First-principles data

Q: What does rVV10 give for ZnPbSn4N2 [P-6m2]?
A: The ΔEf is 0.3 eV per atom.

Q: What does WC give for SrLiSb [P63/mmc]?
A: The ΔEf is -1.0 eV per atom.

Task: estimate the PET-MAD-S 1.6 (machine-learned potential) result for K2CdSiTe4 [I-42m] (I-42m-ordered, unlike-pair fraction 33%).
Answer: ΔEf -0.7 eV per atom

Task: estimate the DFT-r2SCAN result for Ga3In2P2Sb3 [I-4m2].
Answer: ΔEf -0.2 eV per atom

Task: estimate the DFT-r2SCAN result for Sn2Cd3Se3Te2 [R-3m].
Answer: ΔEf -0.5 eV per atom

Task: estimate the DFT-PBEsol result for NaBaLaBr6 [P3].
Answer: ΔEf -2.2 eV per atom

Task: estimate the SevenNet-0 (machine-learned potential) result for Sc2O3 [R-3c].
Answer: ΔEf -3.6 eV per atom
In the lab, Sc2O3 (cubic, Ia-3) shows a formation enthalpy of -1908.3 kJ/mol (298 K).

Task: estimate the DFT-r2SCAN result for Ta6FeAl2 [P-62m].
Answer: ΔEf -0.2 eV per atom